Simulation summary

Crystal, Symmetry, System, Theory, Remark, Result
TaNbN2, P-6, (10-10) slab, r2SCAN, -, surface energy 3.14 J/m^2
Li8Ti12B32F, P-6m2, -, r2SCAN, -, elongation of the equilibrium morphology 1; flatness of the equilibrium crystal shape 12.11; largest {hkl} Wulff area fraction 85 %; surface energy weighted by Wulff facet area fractions 0.62 J/m^2; sphericity of the Wulff shape 0.40
Ta2ReGe, P4/nmm, -, r2SCAN, -, net magnetic moment μ 0.00 Bohr magnetons per atom
LiBaAl3N4, P42/m, -, DD-r²SCANH with spin-orbit coupling, -, calculated band gap E_g 4.15 eV
LuInF6, R-3, "(01-12) surface, another cut", r2SCAN, may be polar, surface energy 1.62 J/m^2
LuCo4Si2, P4_2/mnm, -, r2SCAN, -, heat of formation -0.44 eV/atom
PdSbSe, P2_13, -, r2SCAN, -, shear modulus μ 35 GPa; Young's modulus 94 GPa
Hf3Ru4Si, P4/mmm, -, r2SCAN, -, shear modulus μ 115 GPa; Young's modulus 293 GPa
Ni2Cu4Ag4Al5, I4/mmm, "(001) slab, no spin", r2SCAN, -, WF 4.07 eV
RbGa3Te4, P2/m, -, r²SCAN+rVV10, -, density 4.97 g/cm³; E_hull (compound itself excluded from the hull) 34 meV per atom; cohesive energy per atom 3.09 eV/atom
TlScGeS4, P2_1, -, HSE06, -, calculated minimum direct band gap 2.60 eV; calculated E_gap with SO coupling 2.55 eV
TlPb7, Fm-3m, (110) slab, r2SCAN, -, surface energy 0.32 J/m^2
LiBa2GaO4, P3_221, -, r2SCAN, -, surface energy weighted by Wulff facet area fractions 0.67 J/m^2; largest {hkl} Wulff area fraction 50 %; flatness of the equilibrium crystal shape 1; elongation of the equilibrium morphology 1.13; sphericity of the Wulff shape 0.87; E_f of a 5 nm nanoparticle -2.468 eV/atom
Cr9Si2O15(CH3)2(BO3), P3, -, r²SCAN+U+rVV10, -, calculated minimum direct band gap 3.03 eV
Zn26PdO27, I4/mmm, (001) slab, r2SCAN, -, surface energy 0.69 J/m^2
La2Sc2Sn2O, I4/mmm, -, r2SCAN, -, shear modulus μ 45 GPa; Young's modulus 113 GPa
Hf2GaAl, P2_1/c, (021) slab, r2SCAN, -, surface energy 1.75 J/m^2
calcium iridate, P2_1/c, no spin, r2SCAN, -, calculated minimum direct band gap 0.61 eV
Sc2Ti2N5H, C2, -, HSE06, -, heat of formation -1.53 eV/atom
La2AlRhO6, P2_1/c, -, HSE06, -, Heyd–Scuseria–Ernzerhof (HSE06) bulk modulus B 192 GPa; shear modulus (HSE06) 86 GPa; Young's modulus E from the HSE06 hybrid functional 224 GPa
BaBeTe2, I4/mcm, -, r²SCAN+rVV10, -, net magnetic moment μ 0.00 Bohr magnetons per atom
Cs4ZnSe3, P2_1/m, -, r²SCAN+rVV10, -, bulk elastic modulus 15 GPa
Ti5AlSn3, P6_3/mcm, -, r2SCAN, -, volume 18.2 Å³ per atom
Ba2NiHfO6, P-3m1, -, r²SCAN+U, -, volume 15.1 Å³ per atom